amorphous InGaZnO4 generated with a cooling rate of 3 K/ps, O atom (bonded to 2 Ga and 1 Zn; to 2 Ga and 2 Zn without the defect; 2.79 Å from the defect) at an O vacancy (charge +2; the missing O was bonded to 2 In, 1 Ga and 1 Zn; nearest metals In at 2.4 Å, In at 2.5 Å, Zn at 2.5 Å, Ga at 2.9 Å and Ga at 3.4 Å) by LAK on r2SCAN geometries (remark: such values missed their lab check; a learned potential made the glass) => quadrupole coupling C_Q of ¹⁷O 5.53 MHz